{"formula": "(101)-oriented SrPbTe2 surface", "sg": "I4_1/amd", "xc": "r2SCAN+rVV10", "γ_surf [J m⁻²]": 0.5}
{"formula": "(11-20)-oriented La3AlN surface", "sg": "P6_3/mmc", "xc": "r2SCAN", "γ_surf [J m⁻²]": 1.0}
{"formula": "(0001)-oriented Na3Bi4Te8 surface", "sg": "P-3m1", "xc": "r2SCAN+rVV10", "γ_surf [J m⁻²]": 0.2}
{"formula": "(10-1)-oriented Mg4NbV4P15O48 surface", "sg": "P1", "xc": "r2SCAN+U", "remark": "perhaps lowered by a distortion", "γ_surf [J m⁻²]": 0.8}
{"formula": "Os5Pd2", "sg": "R-3m", "case": "(0001) surface", "xc": "r2SCAN", "γ_surf [J m⁻²]": 1.4}
{"formula": "TlReO4", "sg": "Pbcn", "case": "(010) surface", "xc": "r2SCAN+rVV10", "γ_surf [J m⁻²]": 0.2}
{"formula": "Nb4Fe5Ni2Si", "sg": "C2/m", "case": "(101) surface", "xc": "r2SCAN", "γ_surf [J m⁻²]": 2.6}
{"formula": "(116)-oriented PdSn2 surface", "sg": "I4_1/acd", "xc": "r2SCAN", "γ_surf [J m⁻²]": 0.6}
{"formula": "Zn2InS4", "sg": "R-3m", "case": "(01-12) surface", "xc": "r2SCAN+rVV10", "γ_surf [J m⁻²]": 0.3}
{"formula": "(100)-oriented Zn3BeSe4 surface", "sg": "P-43m", "xc": "r2SCAN", "γ_surf [J m⁻²]": 0.7}
{"formula": "ZnGaGeN3", "sg": "Cc", "case": "(310) surface", "xc": "r2SCAN+rVV10", "γ_surf [J m⁻²]": 2.2}
{"formula": "(010)-oriented Pr2TiN3 surface", "sg": "C2/c", "xc": "r2SCAN", "γ_surf [J m⁻²]": 1.1}
{"formula": "(121)-oriented Mg2Zn surface", "sg": "Ibam", "xc": "r2SCAN", "γ_surf [J m⁻²]": 0.8}
{"formula": "(110)-oriented BiAsO3 surface", "sg": "P2_1/c", "xc": "r2SCAN", "γ_surf [J m⁻²]": 0.2}
{"formula": "Ni3IrAs3Se5", "sg": "P1", "case": "(001) surface, no spin", "xc": "r2SCAN", "γ_surf [J m⁻²]": 0.5}
{"formula": "(100)-oriented HfTa2C2 surface", "sg": "Fddd", "xc": "r2SCAN", "γ_surf [J m⁻²]": 2.1}
{"formula": "KNa11BiNb3O16", "sg": "C2", "case": "(241) surface", "xc": "r2SCAN", "remark": "may be polar", "γ_surf [J m⁻²]": 0.9}
{"formula": "(110)-oriented BaLu2O4 surface", "sg": "Cmcm", "xc": "r2SCAN", "γ_surf [J m⁻²]": 1.0}
{"formula": "(0001)-oriented Cs3Cu3Sb2O8 surface", "sg": "R-3m", "xc": "r2SCAN", "remark": "may be polar", "γ_surf [J m⁻²]": 0.6}
{"formula": "(13-3)-oriented Ga2AlP3 surface", "sg": "Cc", "xc": "r2SCAN", "γ_surf [J m⁻²]": 1.0}
{"formula": "W2Co", "sg": "P42/mnm", "case": "(110) surface", "xc": "r2SCAN", "γ_surf [J m⁻²]": 3.4}
{"formula": "(001)-oriented Ba3Ge(PF6)8 surface", "sg": "C2", "xc": "r2SCAN+rVV10", "γ_surf [J m⁻²]": 0.2}
{"formula": "(110)-oriented Nb2WB2 surface", "sg": "P4/mbm", "xc": "r2SCAN", "γ_surf [J m⁻²]": 3.6}
{"formula": "(001)-oriented ZrAu surface", "sg": "P4/nmm", "xc": "r2SCAN", "γ_surf [J m⁻²]": 1.5}